Within PET-OMat-S (machine-learned potential), Al8Ni2Rh4PtIr [Imm2, No. 44] (remark: without LO-TO splitting) is found to have a highest zone-center phonon frequency of 397 cm-1.
Within DFT-PBEsol, Al4Ga2ZnLa [P4/mmm, No. 123] (remark: without LO-TO splitting) is found to have a highest zone-center phonon frequency of 342 cm-1.
TlMgO6Cl [P312, No. 149] was studied in DFT-PBEsol (remark: without LO-TO splitting), where its highest zone-center phonon frequency equals 670 cm-1.
Within rev-vdW-DF2, Li2TiBr6 [P-31m] (remark: without LO-TO splitting) is found to have a highest zone-center phonon frequency of 318 cm-1.
PtRaCl6 [R-3m, No. 166] was studied in PET-MAD-S 1.6 (machine-learned potential) (remark: without LO-TO splitting), where its highest zone-center phonon frequency equals 328 cm-1.
Within HSE12s, Ru4W [I4/m, No. 87] (remark: without LO-TO splitting) is found to have a highest zone-center phonon frequency of 250 cm-1.
Rh4Pt [I4/m, No. 87] was studied in DFT-HSE06 (remark: without LO-TO splitting), where its highest zone-center phonon frequency equals 213 cm-1.
AlBNAs [P3m1, No. 156] was studied in PET-MAD-S 1.6 (machine-learned potential) (remark: without LO-TO splitting), where its highest zone-center phonon frequency equals 1131 cm-1.